RuPdAl2 (P4/mmm) by r²SCAN => reflectance (450 nm) 39 %, reflectance (550 nm) 48 %, reflectance (633 nm) 51 %, reflectance (650 nm) 51 %
MnZr₂Mg (P4/mmm) by r²SCAN => reflectance (450 nm) 58 %, reflectance (550 nm) 57 %, reflectance (633 nm) 58 %, reflectance (650 nm) 58 %
GaSm₃ (Pm3̄m) by r²SCAN => reflectance (450 nm) 53 %, reflectance (550 nm) 66 %, reflectance (633 nm) 66 %, reflectance (650 nm) 66 %
Y3Mg3Pt2Au (P-62m) by r²SCAN => reflectance (450 nm) 54 %, reflectance (550 nm) 61 %, reflectance (633 nm) 56 %, reflectance (650 nm) 54 %
Ca2PtCuN (P4/mmm) by r²SCAN => reflectance (450 nm) 52 %, reflectance (550 nm) 53 %, reflectance (633 nm) 51 %, reflectance (650 nm) 51 %
Fe₂Mg (P6₃/mmc) by r²SCAN => reflectance (450 nm) 55 %, reflectance (550 nm) 56 %, reflectance (633 nm) 57 %, reflectance (650 nm) 58 %
Mg₅Ca₂P₃N₂ (I4/mmm) by r²SCAN => reflectance (450 nm) 24 %, reflectance (550 nm) 18 %, reflectance (633 nm) 13 %, reflectance (650 nm) 12 %
Ga₂Ir₄FeMn (P4/mmm) by r²SCAN => reflectance (450 nm) 50 %, reflectance (550 nm) 52 %, reflectance (633 nm) 51 %, reflectance (650 nm) 51 %
PtPdCaSi₂ (I4̄m2) by r²SCAN => reflectance (450 nm) 40 %, reflectance (550 nm) 58 %, reflectance (633 nm) 63 %, reflectance (650 nm) 62 %
Al₆PtMg₂ (P3̄m1) by r²SCAN => reflectance (450 nm) 67 %, reflectance (550 nm) 68 %, reflectance (633 nm) 69 %, reflectance (650 nm) 69 %
RhRuNiV (Pmmm) by r²SCAN => reflectance (450 nm) 70 %, reflectance (550 nm) 72 %, reflectance (633 nm) 73 %, reflectance (650 nm) 73 %
Sn₅Ga₂Ca₅ (C2/m) by r²SCAN => reflectance (450 nm) 55 %, reflectance (550 nm) 56 %, reflectance (633 nm) 57 %, reflectance (650 nm) 57 %
Rh₂NiMg₈ (C2/m) by r²SCAN => reflectance (450 nm) 56 %, reflectance (550 nm) 55 %, reflectance (633 nm) 55 %, reflectance (650 nm) 55 %
VTiAs (Pnma) by r²SCAN => reflectance (450 nm) 52 %, reflectance (550 nm) 53 %, reflectance (633 nm) 56 %, reflectance (650 nm) 56 %
In₃AgY₃Ge₂ (P6̄2m) by r²SCAN => reflectance (450 nm) 57 %, reflectance (550 nm) 53 %, reflectance (633 nm) 52 %, reflectance (650 nm) 52 %
ZnPd₅S (P4/mmm) by r²SCAN => reflectance (450 nm) 55 %, reflectance (550 nm) 59 %, reflectance (633 nm) 64 %, reflectance (650 nm) 66 %
CuPt₄W (C2/m) by r²SCAN => reflectance (450 nm) 62 %, reflectance (550 nm) 60 %, reflectance (633 nm) 63 %, reflectance (650 nm) 64 %
RuAcAsH (P4/nmm) by r²SCAN => reflectance (450 nm) 45 %, reflectance (550 nm) 45 %, reflectance (633 nm) 42 %, reflectance (650 nm) 41 %
SmYbSe3 (Cmcm) by r2SCAN+rVV10 => reflectance (450 nm) 24 %, reflectance (550 nm) 24 %, reflectance (633 nm) 22 %, reflectance (650 nm) 22 %
PtMg₂BaGe (I4mm) by r²SCAN => reflectance (450 nm) 50 %, reflectance (550 nm) 55 %, reflectance (633 nm) 55 %, reflectance (650 nm) 55 %
Ca2ZnSi3 (Imm2) by r²SCAN => reflectance (450 nm) 41 %, reflectance (550 nm) 37 %, reflectance (633 nm) 39 %, reflectance (650 nm) 39 %
InPd₂La₂ (P4/mbm) by r²SCAN => reflectance (450 nm) 45 %, reflectance (550 nm) 47 %, reflectance (633 nm) 50 %, reflectance (650 nm) 51 %
Al₄Pd₃Ni (P4/mmm) by r²SCAN => reflectance (450 nm) 35 %, reflectance (550 nm) 32 %, reflectance (633 nm) 61 %, reflectance (650 nm) 68 %
Zr₄SbN₂S (P6̄m2) by r²SCAN => reflectance (450 nm) 52 %, reflectance (550 nm) 57 %, reflectance (633 nm) 61 %, reflectance (650 nm) 62 %